{"compound": "C49 TiSi2", "space_group": "Cmcm", "system": "Ti-site W, site fraction 1/10", "method": "DFT (LDA)", "density of states within about 0.4 eV of the Fermi energy [states/eV per atom]": 0.327}
{"compound": "beta-LiAl", "space_group": "Fd-3m", "system": "Al-site Zn, x_Zn = 12.5%", "method": "DFT (LDA)", "remark": "doubtful", "density of states within about 0.4 eV of the Fermi energy [states/eV per atom]": 0.167}